Relaxed structures from a DFT study of these cases:
- a Si dangling bond (backed by three C) with added Cl near the interface of SiO2 on the polar faces of 4H-SiC (model 3)
- a Si dangling bond (backed by three C) near the interface of SiO2 on the polar faces of 4H-SiC (model 3)

They can include metastable forms and reference structures, such as a clean host or a free molecule. Learned potentials proposed many of the starting structures, and made any amorphous part.

A periodic cell (C91ClH7O62Si119, charge +2), relaxed in r2SCAN:
280
Lattice="11.0972 0 0 -0.4268 11.089 0 -0.2774 0.1456 26.3739" pbc="T T T"
C 4.124 4.506 0.588
C 3.275 7.497 0.569
C 0.034 0.055 0.729
C 8.029 0.793 0.653
C 5.029 1.534 0.676
C 1.965 2.172 0.714
C 10.13 3.014 0.709
C 7.134 3.768 0.661
C 1.158 5.222 0.722
C 6.31 6.715 0.739
C 5.508 9.653 0.657
C 9.297 5.971 0.773
C 0.332 8.177 0.766
C 8.507 8.985 0.793
C 2.419 10.429 0.808
Si 3.722 2.769 1.216
Si 2.867 5.75 1.248
Si 9.757 1.268 1.258
Si 6.738 2.036 1.289
Si 0.714 3.51 1.323
Si 8.841 4.25 1.302
Si 5.849 4.989 1.285
Si -0.111 6.46 1.348
Si 8.023 7.209 1.322
Si 5.01 7.951 1.28
Si 7.168 10.193 1.349
Si 4.197 10.895 1.266
Si 2.021 8.658 1.357
Si 10.218 9.447 1.389
Si 1.601 0.545 1.613
C 3.721 2.765 3.145
C 9.729 1.279 3.184
C 6.726 2.025 3.182
C 0.75 3.5 3.209
C 8.856 4.24 3.198
C 5.859 4.985 3.178
C 2.885 5.737 3.161
C -0.095 6.463 3.232
C 8.017 7.22 3.211
C 5.01 7.946 3.181
C 2.039 8.675 3.241
C 7.166 10.166 3.224
C 4.169 10.894 3.182
C 10.177 9.429 3.265
C 1.613 0.547 3.396
Si 6.3 0.304 3.833
Si 8.435 2.515 3.823
Si 5.437 3.263 3.804
Si 2.46 4.01 3.815
Si 10.561 4.744 3.847
Si 7.574 5.481 3.823
Si 4.584 6.222 3.817
Si 6.721 8.437 3.834
Si 3.744 9.175 3.846
Si 3.345 1.054 3.871
Si 0.305 1.799 3.896
Si 1.609 6.949 3.857
Si 9.721 7.7 3.865
Si 0.763 9.889 3.936
Si 8.874 10.657 3.86
C 6.302 0.297 5.728
C 8.438 2.515 5.722
C 5.443 3.26 5.705
C 2.463 4.004 5.72
C 10.575 4.743 5.74
C 7.579 5.479 5.72
C 4.588 6.22 5.716
C 1.613 6.955 5.75
C 6.723 8.43 5.73
C 3.741 9.176 5.742
C 3.33 1.049 5.757
C 0.322 1.792 5.774
C 9.721 7.698 5.756
C 0.762 9.904 5.807
C 8.87 10.65 5.753
Si 6.725 2.023 6.34
Si 8.866 4.246 6.349
Si 5.868 4.986 6.341
Si 1.615 0.556 6.398
Si 9.715 1.287 6.376
Si 3.744 2.775 6.361
Si 0.762 3.518 6.379
Si 2.892 5.723 6.368
Si -0.092 6.468 6.382
Si 8.01 7.203 6.361
Si 5.016 7.938 6.363
Si 2.045 8.672 6.403
Si 10.146 9.417 6.407
Si 7.158 10.15 6.363
Si 4.174 10.895 6.374
C 6.72 2.024 8.222
C 3.734 2.778 8.242
C 8.872 4.254 8.23
C 5.863 4.99 8.227
C 8.014 7.207 8.245
C 7.156 10.144 8.249
C 1.606 0.559 8.29
C 9.716 1.285 8.251
C 0.762 3.519 8.268
C 2.882 5.729 8.259
C -0.09 6.479 8.272
C 5.01 7.936 8.252
C 2.035 8.678 8.291
C 10.145 9.423 8.296
C 4.162 10.895 8.255
Si 7.158 3.756 8.834
Si 10.992 0.061 8.929
Si 8.01 0.784 8.861
Si 5.005 1.537 8.869
Si 2.044 2.285 8.92
Si 10.149 3.007 8.875
Si 4.156 4.491 8.888
Si 1.183 5.243 8.916
Si 9.302 5.983 8.883
Si 6.311 6.715 8.869
Si 3.309 7.439 8.923
Si 0.332 8.197 8.947
Si 8.445 8.919 8.92
Si 5.446 9.658 8.883
Si 2.46 10.403 8.916
C 8 0.776 10.73
C 7.159 3.762 10.695
C 6.316 6.723 10.746
C 10.982 0.074 10.834
C 4.991 1.541 10.75
C 2.043 2.295 10.824
C 10.146 3.001 10.752
C 4.144 4.496 10.779
C 1.173 5.25 10.816
C 9.315 5.992 10.768
C 3.294 7.437 10.829
C 8.452 8.913 10.83
C 5.439 9.655 10.764
C 2.451 10.41 10.806
C 0.332 8.215 10.866
Si 6.716 2.033 11.289
Si 8.873 4.258 11.32
Si 5.869 4.996 11.317
Si 1.603 0.568 11.446
Si 9.661 1.304 11.433
Si 0.735 3.525 11.424
Si 8.017 7.172 11.445
Si 5.014 7.928 11.4
Si 7.146 10.148 11.394
Si 4.164 10.899 11.396
Si 3.757 2.789 11.477
Si 2.868 5.71 11.489
Si -0.093 6.488 11.481
Si 2.044 8.704 11.503
Si 10.143 9.452 11.517
C 6.716 2.007 13.094
C 8.906 4.263 13.138
C 5.859 4.998 13.129
C 1.607 0.595 13.32
C 9.613 1.312 13.348
C 0.709 3.525 13.296
C 5.022 7.888 13.266
C 7.134 10.121 13.262
C 4.187 10.89 13.27
C 3.795 2.789 13.448
C 2.865 5.68 13.439
C -0.07 6.498 13.412
C 8.03 7.126 13.376
C 2.077 8.726 13.431
C 10.151 9.479 13.469
Si 6.312 0.346 13.783
Si 3.359 1.033 13.928
Si 0.24 1.803 13.855
Si 8.277 2.669 13.875
Si 5.646 3.313 13.905
Si 10.509 4.759 13.918
Si 7.534 5.276 13.905
Si 4.63 6.149 13.886
Si 6.726 8.37 13.859
Si 9.712 7.716 14.004
Si 3.846 9.173 13.977
Si 8.765 10.683 14.011
Si 2.385 3.92 14.062
Si 1.657 7.004 14.063
Si 0.808 10.003 14.082
C 7.159 3.741 15.121
O 6.422 0.575 15.392
O 3.433 0.849 15.543
O 0.102 1.85 15.462
O 10.212 4.761 15.537
O 4.862 5.94 15.488
O 6.664 8.27 15.473
O 4.205 9.165 15.602
O 8.434 10.732 15.63
O 2.05 3.624 15.682
O 1.822 7.178 15.686
O 1.032 10.248 15.714
Cl 9.691 7.822 16.057
H 7.164 3.732 16.206
Si 1.02 2.627 16.543
Si 5.523 8.765 16.513
Si 7.086 11.132 16.467
Si 2.423 0.159 16.609
Si 10.518 4.844 17.132
Si 4.721 6.046 17.095
Si 1.877 6.725 17.247
O 1.723 1.431 17.349
O 6.281 9.973 17.284
O 7.885 1.235 17.466
O 0.004 3.388 17.537
O 0.617 5.817 17.498
O 3.192 5.841 17.507
O 5.189 7.548 17.516
O 5.545 4.875 17.814
O 2.755 10.516 17.813
O 9.335 5.43 18.066
O 1.834 7.833 18.417
Si 7.6 1.675 18.976
O 7.043 3.186 19.047
Si 5.728 4.107 19.228
O 10.515 7.623 19.419
Si 2.595 10.518 19.43
Si 9.638 6.241 19.467
O 4.465 3.174 19.626
O 6.539 0.671 19.696
Si 0.911 8.21 19.71
O 9.003 1.607 19.782
O 1.162 9.821 19.819
O 3.839 9.596 19.927
O 8.187 6.65 20.027
O 3.083 0.925 20.064
O 5.968 5.22 20.373
O 10.448 5.163 20.385
O 5.9 7.874 20.517
Si 3.858 2.172 20.761
Si 6.779 6.55 20.8
Si 4.786 8.923 21.049
O 1.361 7.624 21.165
Si 6.286 0.59 21.308
Si 9.057 1.69 21.387
O 5.044 1.549 21.677
O 2.929 3.033 21.762
O 9.397 3.187 21.848
Si 10.363 4.477 21.84
O 5.576 10.153 21.773
O 10.148 0.669 21.997
O 7.621 1.206 21.995
O 2.78 5.683 22.096
O 3.828 8.104 22.057
Si 2.469 7.264 22.284
O 7.119 6.397 22.385
O 0.691 4.099 22.474
Si 2.293 4.233 22.621
O 9.666 5.558 22.803
O 8.735 9.64 23.241
Si 8.274 6.004 23.43
Si 9.504 11.055 23.42
O 2.015 7.591 23.853
O -0.122 10.998 24.103
O 2.707 4.183 24.213
O 8.682 7.285 24.319
Si 8.061 8.742 24.403
O 9.054 0.826 24.47
O 7.779 4.931 24.512
O 6.454 8.62 24.521
O 5.285 4.127 24.599
O 7.166 2.439 24.651
O 3.955 9.126 24.679
O 5.965 11.113 24.653
O 4.094 6.412 24.753
Si 3.175 7.734 25.019
Si 3.923 4.826 25.082
Si 7.605 0.996 25.163
Si 6.768 3.885 25.174
Si 5.387 9.683 25.165
Si 0.804 0.388 25.541
O 1.385 1.96 25.702
O 8.544 9.445 25.779
O 1.766 10.593 25.784
H 4.761 1.662 25.951
H 9.885 3.184 25.984
H 0.828 5.359 25.996
H 6.053 6.859 26.018
H 0.049 8.332 26.042
H 9.052 6.134 26.058

A periodic cell (C91ClH7O62Si119, charge +1, net moment 1 μB), relaxed in r2SCAN:
280
Lattice="11.0972 0 0 -0.4268 11.089 0 -0.2774 0.1456 26.3739" pbc="T T T"
C 4.123 4.505 0.592
C 3.273 7.495 0.572
C 0.034 0.056 0.733
C 8.03 0.793 0.657
C 5.028 1.533 0.681
C 1.962 2.179 0.725
C 10.129 3.015 0.713
C 7.134 3.769 0.665
C 1.156 5.223 0.727
C 6.31 6.715 0.743
C 5.508 9.652 0.661
C 9.297 5.971 0.777
C 0.331 8.178 0.772
C 8.507 8.987 0.801
C 2.417 10.425 0.817
Si 3.719 2.765 1.22
Si 9.762 1.269 1.262
Si 6.737 2.035 1.295
Si 0.718 3.507 1.325
Si 8.844 4.249 1.307
Si 5.849 4.989 1.29
Si 2.866 5.748 1.251
Si 8.025 7.209 1.326
Si 5.011 7.949 1.285
Si 4.194 10.893 1.269
Si -0.109 6.46 1.353
Si 2.023 8.659 1.36
Si 10.221 9.448 1.393
Si 7.17 10.191 1.354
Si 1.608 0.546 1.613
C 3.721 2.766 3.149
C 9.729 1.28 3.187
C 6.726 2.026 3.185
C 0.748 3.501 3.213
C 8.855 4.24 3.202
C 5.858 4.986 3.181
C 2.884 5.737 3.164
C -0.097 6.464 3.236
C 8.016 7.221 3.214
C 5.009 7.946 3.183
C 2.039 8.674 3.244
C 7.165 10.167 3.227
C 4.168 10.894 3.185
C 10.176 9.43 3.269
C 1.612 0.548 3.398
Si 6.3 0.303 3.837
Si 8.436 2.514 3.826
Si 5.436 3.262 3.808
Si 2.459 4.008 3.817
Si 10.562 4.742 3.849
Si 7.574 5.481 3.826
Si 4.583 6.221 3.82
Si 6.721 8.437 3.837
Si 3.743 9.175 3.849
Si 3.344 1.054 3.873
Si 0.306 1.799 3.898
Si 1.609 6.949 3.86
Si 9.722 7.7 3.868
Si 0.764 9.89 3.937
Si 8.876 10.657 3.862
C 6.301 0.298 5.73
C 8.437 2.516 5.724
C 5.442 3.26 5.707
C 2.462 4.005 5.721
C 10.573 4.743 5.743
C 7.578 5.48 5.722
C 4.587 6.221 5.718
C 6.722 8.431 5.732
C 3.74 9.177 5.745
C 3.33 1.05 5.76
C 0.321 1.793 5.776
C 1.611 6.956 5.752
C 9.72 7.699 5.759
C 0.761 9.905 5.808
C 8.869 10.651 5.754
Si 6.724 2.025 6.343
Si 5.867 4.988 6.342
Si 1.613 0.557 6.399
Si 9.713 1.288 6.377
Si 3.743 2.777 6.362
Si 0.759 3.518 6.38
Si 8.864 4.247 6.351
Si 2.889 5.724 6.369
Si -0.094 6.469 6.383
Si 8.008 7.204 6.362
Si 5.015 7.939 6.365
Si 2.043 8.673 6.404
Si 10.144 9.418 6.407
Si 7.156 10.152 6.364
Si 4.172 10.897 6.376
C 6.72 2.024 8.224
C 3.734 2.778 8.243
C 8.872 4.254 8.232
C 5.863 4.99 8.229
C 8.013 7.207 8.246
C 1.606 0.559 8.29
C 9.716 1.286 8.252
C 0.762 3.519 8.268
C 2.882 5.728 8.26
C -0.09 6.479 8.273
C 5.009 7.937 8.253
C 2.035 8.678 8.292
C 10.145 9.424 8.297
C 7.156 10.145 8.25
C 4.162 10.896 8.256
Si 7.157 3.757 8.834
Si 10.991 0.062 8.927
Si 8.008 0.786 8.86
Si 5.004 1.539 8.869
Si 2.042 2.287 8.918
Si 10.147 3.008 8.874
Si 4.154 4.492 8.887
Si 1.181 5.244 8.915
Si 9.3 5.984 8.882
Si 6.309 6.716 8.868
Si 3.307 7.441 8.922
Si 0.331 8.199 8.945
Si 8.443 8.92 8.918
Si 5.445 9.66 8.882
Si 2.458 10.404 8.915
C 8.001 0.776 10.73
C 7.16 3.762 10.696
C 6.316 6.722 10.746
C -0.115 0.074 10.834
C 4.992 1.54 10.751
C 2.044 2.295 10.823
C 10.146 3.001 10.752
C 4.145 4.496 10.779
C 1.173 5.249 10.816
C 9.315 5.991 10.768
C 3.295 7.437 10.829
C 8.452 8.913 10.829
C 5.44 9.655 10.764
C 2.452 10.409 10.807
C 0.332 8.214 10.865
Si 6.718 2.03 11.286
Si 8.876 4.255 11.317
Si 5.872 4.994 11.314
Si 1.605 0.566 11.441
Si 9.664 1.303 11.428
Si 0.737 3.522 11.419
Si 8.019 7.17 11.44
Si 5.017 7.926 11.395
Si 7.148 10.147 11.389
Si 4.167 10.897 11.392
Si 3.759 2.787 11.472
Si 2.87 5.708 11.483
Si -0.092 6.486 11.475
Si 2.046 8.702 11.498
Si 10.145 9.45 11.511
C 6.715 2.008 13.093
C 8.905 4.265 13.137
C 5.858 4.998 13.128
C 1.607 0.595 13.319
C 9.613 1.313 13.348
C 0.709 3.525 13.294
C 5.022 7.89 13.265
C 7.134 10.123 13.261
C 4.186 10.89 13.269
C 3.793 2.79 13.447
C 2.865 5.681 13.438
C -0.071 6.498 13.41
C 8.029 7.128 13.374
C 2.076 8.726 13.43
C 10.15 9.478 13.468
Si 6.314 0.346 13.776
Si 0.241 1.801 13.848
Si 3.36 1.033 13.921
Si 8.28 2.666 13.867
Si 5.647 3.311 13.898
Si 10.511 4.757 13.909
Si 7.536 5.275 13.897
Si 4.631 6.149 13.877
Si 6.728 8.371 13.851
Si 9.712 7.714 13.994
Si 3.847 9.172 13.97
Si 8.768 10.683 14.003
Si 2.388 3.919 14.054
Si 1.657 7.001 14.055
Si 0.809 10.002 14.075
C 7.161 3.738 15.117
O 6.42 0.572 15.389
O 3.433 0.851 15.54
O 0.105 1.849 15.459
O 10.221 4.763 15.534
O 4.859 5.944 15.485
O 6.666 8.273 15.469
O 4.203 9.163 15.6
O 8.436 10.733 15.628
O 2.053 3.627 15.681
O 1.818 7.173 15.684
O 1.033 10.246 15.712
Cl 9.691 7.817 16.055
H 7.167 3.728 16.202
Si 1.024 2.628 16.534
Si 5.524 8.766 16.505
Si 7.086 11.13 16.458
Si 2.422 0.159 16.6
Si 10.525 4.843 17.126
Si 4.722 6.05 17.088
Si 1.878 6.725 17.242
O 1.724 1.431 17.346
O 6.281 9.972 17.281
O 7.884 1.23 17.465
O 0.01 3.387 17.534
O 0.62 5.816 17.509
O 3.195 5.846 17.511
O 5.193 7.549 17.514
O 5.545 4.877 17.812
O 2.755 10.519 17.809
O 9.34 5.425 18.065
O 1.835 7.835 18.414
Si 7.599 1.672 18.972
O 7.042 3.184 19.045
Si 5.728 4.108 19.223
O 10.517 7.622 19.421
Si 2.595 10.519 19.424
Si 9.642 6.239 19.463
O 4.466 3.175 19.626
O 6.535 0.672 19.695
Si 0.915 8.209 19.708
O 9 1.603 19.782
O 1.164 9.822 19.817
O 3.839 9.597 19.925
O 8.19 6.649 20.021
O 3.083 0.925 20.062
O 5.971 5.22 20.369
O 10.45 5.165 20.387
O 5.904 7.875 20.514
Si 3.856 2.174 20.759
Si 6.782 6.55 20.797
Si 4.787 8.923 21.046
O 1.366 7.626 21.164
Si 6.284 0.592 21.307
Si 9.055 1.688 21.388
O 5.04 1.549 21.677
O 2.926 3.035 21.758
O 9.399 3.186 21.844
Si 10.363 4.477 21.843
O 5.576 10.154 21.769
O 10.143 0.666 21.999
O 7.616 1.211 21.993
O 2.778 5.683 22.095
O 3.831 8.101 22.051
Si 2.471 7.265 22.287
O 7.122 6.396 22.38
O 0.692 4.099 22.474
Si 2.294 4.234 22.625
O 9.664 5.555 22.805
O 8.737 9.641 23.245
Si 8.271 6.003 23.434
Si 9.504 11.057 23.428
O 2.017 7.594 23.852
O -0.122 11.007 24.106
O 2.71 4.181 24.212
O 8.68 7.286 24.315
Si 8.061 8.744 24.409
O 9.047 0.831 24.467
O 7.774 4.928 24.508
O 6.454 8.62 24.518
O 5.284 4.129 24.601
O 7.16 2.438 24.653
O 3.958 9.121 24.677
O 5.965 11.111 24.655
O 4.088 6.409 24.751
Si 3.173 7.734 25.028
Si 3.922 4.825 25.092
Si 7.602 0.997 25.172
Si 6.765 3.883 25.183
Si 5.387 9.682 25.173
Si 0.809 0.39 25.549
O 1.376 1.964 25.7
O 8.542 9.447 25.781
O 1.76 10.581 25.783
H 4.76 1.661 25.956
H 9.884 3.185 25.988
H 0.825 5.361 26.001
H 6.052 6.858 26.022
H 0.049 8.333 26.048
H 9.053 6.133 26.062
